crystal & symmetry & functional & remark & result \\
\hline
tetragonal IrLaGe & P4/nmm & PBEsol & - & elastic constant C33 78.16 GPa; elastic constant C44 26.93 GPa; Drude plasma energy (mean over directions) 2.145 eV; Drude plasma energy (in the basal plane) 1.957 eV; Drude plasma energy (along c) 2.478 eV; resistivity times mean free path, ρλ (mean over directions) 32.80 10⁻¹⁶ Ω m² \\
rhombohedral PbAg$_2$SrCl$_6$ & R$\bar{3}$ & PBEsol & - & elastic constant C33 34.33 GPa; elastic constant C44 9.14 GPa; Poisson's ratio (Hill average) 0.368; longitudinal speed of sound in a polycrystal 2.838 km/s; transverse speed of sound in a polycrystal 1.298 km/s; elastic Debye temperature 143.1 K \\
hexagonal MoZnN$_2$ & P6$_3$/mmc & PBEsol & - & elastic constant C33 481.4 GPa; elastic constant C44 61.21 GPa; Poisson's ratio (Hill average) 0.319; longitudinal speed of sound in a polycrystal 7.258 km/s; transverse speed of sound in a polycrystal 3.743 km/s; elastic Debye temperature 586.3 K \\
trigonal Pd$_2$MnO$_6$ & P$\bar{3}$1m & rVV10 & - & elastic constant C33 50.64 GPa; elastic constant C44 15.52 GPa; largest spin moment on one atom 2.538 μB; Poisson's ratio (Hill average) 0.250 \\
Y2NBi & P4/nmm & r2SCAN & - & elastic constant C33 132.5 GPa; elastic constant C44 23.06 GPa; Poisson's ratio (Hill average) 0.341 \\
GaAlPN & P-4m2 & PBEsol & - & elastic constant C33 167.9 GPa; elastic constant C44 83.64 GPa; Poisson's ratio (Hill average) 0.278; Vickers hardness (empirical estimate) 9.581 GPa; longitudinal speed of sound in a polycrystal 7.274 km/s; transverse speed of sound in a polycrystal 4.032 km/s \\
tetragonal ordered Ba$_{0.5}$Ca$_{0.5}$NiSi & P4mm & HSE06 & - & elastic constant C33 28.76 GPa; elastic constant C44 19.69 GPa; Poisson's ratio (Hill average) 0.211; longitudinal speed of sound in a polycrystal 3.695 km/s; transverse speed of sound in a polycrystal 2.236 km/s; elastic Debye temperature 258.4 K \\
chalcopyrite magnesium silicon phosphide & - & r2SCAN & - & elastic constant C33 89.99 GPa; elastic constant C44 57.47 GPa; Poisson's ratio (Hill average) 0.293; longitudinal speed of sound in a polycrystal 7.580 km/s; transverse speed of sound in a polycrystal 4.101 km/s; elastic Debye temperature 495.7 K \\
tetragonal Mo$_7$Nb & I4/mmm & PBEsol & - & elastic constant C33 473.9 GPa; elastic constant C44 99.46 GPa; Poisson's ratio (Hill average) 0.304; longitudinal speed of sound in a polycrystal 6.475 km/s; transverse speed of sound in a polycrystal 3.435 km/s; elastic Debye temperature 457.7 K \\
tetragonal NiLiBr$_4$ & I$\bar{4}$ & PBEsol & not the ground state & elastic constant C33 11.93 GPa; elastic constant C44 5.16 GPa; largest spin moment on one atom 1.548 μB; Poisson's ratio (Hill average) 0.300; longitudinal speed of sound in a polycrystal 1.802 km/s; transverse speed of sound in a polycrystal 0.963 km/s \\
BiSb3Te4I4 & P3m1 & rVV10 & - & elastic constant C33 33.44 GPa; elastic constant C44 13.25 GPa; highest zone-centre vibration of the computed cell 162.3 cm⁻¹; energy of mixing from BiTeI and SbTeI in the P3m1 structure -0.297 meV/atom; Poisson's ratio (Hill average) 0.276 \\
tetragonal CuRu$_4$Nb$_3$ & I4/mmm & PBEsol & - & elastic constant C33 372.7 GPa; elastic constant C44 105.3 GPa; Poisson's ratio (Hill average) 0.325; longitudinal speed of sound in a polycrystal 6.059 km/s; transverse speed of sound in a polycrystal 3.088 km/s; elastic Debye temperature 420.1 K \\
hexagonal Hf$_4$AsN$_2$S & P$\bar{6}$m2 & PBEsol & - & elastic constant C33 335.6 GPa; elastic constant C44 153.3 GPa; Poisson's ratio (Hill average) 0.265; longitudinal speed of sound in a polycrystal 5.299 km/s; transverse speed of sound in a polycrystal 2.997 km/s; elastic Debye temperature 407.5 K \\
tetragonal Al$_5$Rh$_3$Ir$_2$ & P4/mmm & PBEsol & - & elastic constant C33 352.8 GPa; elastic constant C44 128.0 GPa; Poisson's ratio (Hill average) 0.285; longitudinal speed of sound in a polycrystal 6.021 km/s; transverse speed of sound in a polycrystal 3.299 km/s; elastic Debye temperature 463.2 K \\
tetragonal NbTa$_2$ & P4/nmm & GAM & - & elastic constant C33 260.5 GPa; elastic constant C44 92.65 GPa; Poisson's ratio (Hill average) 0.326; longitudinal speed of sound in a polycrystal 4.585 km/s; transverse speed of sound in a polycrystal 2.332 km/s; elastic Debye temperature 295.3 K \\
hexagonal Cu$_3$Ni$_2$Mg & P6/mmm & PBEsol & - & elastic constant C33 287.4 GPa; elastic constant C44 62.01 GPa; Poisson's ratio (Hill average) 0.294; longitudinal speed of sound in a polycrystal 5.658 km/s; transverse speed of sound in a polycrystal 3.058 km/s; elastic Debye temperature 433.4 K \\
rhombohedral SnTiMg$_2$O$_6$ & R3 & PBEsol & - & elastic constant C33 240.7 GPa; elastic constant C44 72.15 GPa; highest zone-centre vibration of the computed cell 669.3 cm⁻¹; Poisson's ratio (Hill average) 0.285; longitudinal speed of sound in a polycrystal 7.421 km/s; transverse speed of sound in a polycrystal 4.068 km/s \\
hexagonal AlAuZr & P6$_3$/mmc & PBEsol & - & elastic constant C33 124.1 GPa; elastic constant C44 54.06 GPa; Poisson's ratio (Hill average) 0.332; longitudinal speed of sound in a polycrystal 4.518 km/s; transverse speed of sound in a polycrystal 2.265 km/s; elastic Debye temperature 289.2 K \\
rhombohedral MgCaLi$_2$Br$_6$ & R3 & PBEsol & - & elastic constant C33 46.96 GPa; elastic constant C44 14.72 GPa; highest zone-centre vibration of the computed cell 289.6 cm⁻¹; Poisson's ratio (Hill average) 0.295; longitudinal speed of sound in a polycrystal 3.509 km/s; transverse speed of sound in a polycrystal 1.893 km/s \\
tetragonal AgAu$_4$Ni & P4/mmm & PBEsol & - & elastic constant C33 186.4 GPa; elastic constant C44 58.27 GPa; Poisson's ratio (Hill average) 0.405; longitudinal speed of sound in a polycrystal 3.585 km/s; transverse speed of sound in a polycrystal 1.433 km/s; elastic Debye temperature 192.6 K \\
hexagonal ZnV$_3$C$_2$ & P6$_3$/mmc & HSE06 & - & elastic constant C33 321.6 GPa; elastic constant C44 141.5 GPa; Poisson's ratio (Hill average) 0.208; longitudinal speed of sound in a polycrystal 8.037 km/s; transverse speed of sound in a polycrystal 4.878 km/s; elastic Debye temperature 727.1 K \\
InPO4 & I41/amd & r2SCAN & - & elastic constant C33 415.9 GPa; elastic constant C44 76.87 GPa; highest zone-centre vibration of the computed cell 1048 cm⁻¹; Poisson's ratio (Hill average) 0.316; longitudinal speed of sound in a polycrystal 6.938 km/s; transverse speed of sound in a polycrystal 3.599 km/s \\
rhombohedral NiCoGe$_2$Si$_2$ & R$\bar{3}$m & PBEsol & - & elastic constant C33 246.6 GPa; elastic constant C44 55.09 GPa; Drude plasma energy (mean over directions) 5.227 eV; Drude plasma energy (in the basal plane) 5.345 eV; Drude plasma energy (along c) 4.984 eV; resistivity times mean free path, ρλ (mean over directions) 16.07 10⁻¹⁶ Ω m² \\
GaAl4P4Bi & R3m & PBEsol & - & elastic constant C33 139.6 GPa; elastic constant C44 26.07 GPa; Poisson's ratio (Hill average) 0.307; longitudinal speed of sound in a polycrystal 5.496 km/s; transverse speed of sound in a polycrystal 2.900 km/s; elastic Debye temperature 343.3 K \\
trigonal NbTaTiC$_3$ & P$\bar{3}$m1 & HSE06 & - & elastic constant C33 590.4 GPa; elastic constant C44 252.2 GPa; Poisson's ratio (Hill average) 0.202; longitudinal speed of sound in a polycrystal 8.261 km/s; transverse speed of sound in a polycrystal 5.048 km/s; elastic Debye temperature 753.4 K \\
tetragonal Cu$_2$YSi$_2$ & I4/mmm & r2SCAN & - & elastic constant C33 217.9 GPa; elastic constant C44 96.50 GPa; Poisson's ratio (Hill average) 0.238; longitudinal speed of sound in a polycrystal 6.308 km/s; transverse speed of sound in a polycrystal 3.701 km/s; elastic Debye temperature 488.9 K \\
tetragonal Mo$_2$W$_5$Nb & I4/mmm & PBEsol & - & elastic constant C33 508.8 GPa; elastic constant C44 118.7 GPa; Poisson's ratio (Hill average) 0.301; longitudinal speed of sound in a polycrystal 5.470 km/s; transverse speed of sound in a polycrystal 2.918 km/s; elastic Debye temperature 386.9 K \\
ZrGa2Si & P4/mmm & PBEsol & - & elastic constant C33 113.9 GPa; elastic constant C44 42.58 GPa; Drude plasma energy (mean over directions) 6.567 eV; Drude plasma energy (in the basal plane) 6.943 eV; Drude plasma energy (along c) 5.743 eV; resistivity times mean free path, ρλ (mean over directions) 9.178 10⁻¹⁶ Ω m² \\
delafossite copper gallium oxide & R$\bar{3}$m & PBEsol & - & elastic constant C33 497.3 GPa; elastic constant C44 30.35 GPa; Poisson's ratio (Hill average) 0.335; longitudinal speed of sound in a polycrystal 6.302 km/s; transverse speed of sound in a polycrystal 3.139 km/s; elastic Debye temperature 472.3 K \\
rhombohedral Pt$_2$HfS$_6$ & R$\bar{3}$ & rVV10 & - & elastic constant C33 34.06 GPa; elastic constant C44 12.27 GPa; Poisson's ratio (Hill average) 0.281 \\
Rb3AsO4 & P63 & r2SCAN & - & elastic constant C33 17.38 GPa; elastic constant C44 6.92 GPa; Poisson's ratio (Hill average) 0.349; longitudinal speed of sound in a polycrystal 1.980 km/s; transverse speed of sound in a polycrystal 0.954 km/s; elastic Debye temperature 107.4 K \\
hexagonal BaCsCO$_3$F & P$\bar{6}$m2 & vdW-DF2 & - & elastic constant C33 72.81 GPa; elastic constant C44 11.43 GPa; Poisson's ratio (Hill average) 0.316; longitudinal speed of sound in a polycrystal 3.906 km/s; transverse speed of sound in a polycrystal 2.026 km/s; elastic Debye temperature 245.1 K \\